Simulation summary

Q: What does rev-vdW-DF2 give for the band of the Si-N stretch of NH2 bonded to Si (mixed with the motion of the slab's own bonds; the lower in wavenumber of 2 such; one mode per cell) at the reacting site after the step N-H* + Hf(NEtMe)4 → N-Hf(NEtMe)3* + HNEtMe on β-Si3N4(0001) with 6.0 NH2 and 6.0 NH per nm² (1.5 nm² cell) (remark: the product may have lower forms)?
A: The average interatomic distance in the bonds that stretch is 1.758 Å.

Task: estimate the DD-PBE0 on HSE06 geometries result for vanadium (V, which isn't a vacancy) on Si's site next to a vacancy of C in 4H-SiC (P63mc) (4H polytype, charge +1, spin 1, on the hexagonal site of C and the hexagonal site of Si, about C3v symmetry, nucleus: C with 4 Si at 1.86 to 1.91 Å, 3.48 Å from the atom with the most spin, mean of 6 alike).
Answer: isotropic ¹³C hyperfine coupling constant 2.69 MHz, ¹³C anisotropic hyperfine parameter b (A∥ = a + 2b) 1.41 MHz and atomic spin population (Voronoi partitioning) 0.022 electrons

Task: estimate the rev-vdW-DF2 result for the band of the symmetric C-H stretch of CH3 bonded to C (mixed with the antisymmetric C-H stretch of CH3 bonded to O; 2 modes per cell) at the reacting site after the step Si-H* + Hf(MeCp)2Me(OMe) → Si-Hf(MeCp)2(OMe)* + CH4 on Si(100)-(2×1), with one H on each dimer atom (1.2 nm² cell) (remark: not checked against measurements; the product may have lower forms).
Answer: out-of-plane IR intensity per cell 26 km/mol

Q: What does HSE06-D3(BJ)//r²SCAN+rVV10 give for the reaction O-SiH2(NEt2)* + H2O → O-SiH(NEt2)(OH)* + H2 (co-reactant's ligand exchange; following O-H* + SiH2(NEt2)2 → O-SiH2(NEt2)* + HNEt2; the grafted Si is bonded to one O of the surface) on α-cristobalite SiO2(101) with 4.9 single silanols per nm² (1.63 nm² cell)?
A: The computed thin-slab band gap including surface states before the reaction is 6.03 eV, the energy of the slab's highest occupied state with respect to vacuum prior to reaction is -6.91 eV, the lowest unoccupied energy level of the starting slab with respect to vacuum is -0.88 eV, the computed band gap E_g of the thin slab with surface states at the transition-state geometry is 5.65 eV, the computed gap between the highest occupied and lowest unoccupied levels of the reacted thin slab (surface states included, any gaseous product removed) is 5.74 eV and the energy of the slab's highest occupied state with respect to vacuum after reaction and desorption of any gaseous byproduct is -6.63 eV.